{"compound": "MgZn2O3", "space_group": "P-3m1, No. 164", "method": "RPA@r2SCAN", "relative total energy (Imm2 phase taken as zero) [meV atom⁻¹]": 6.61}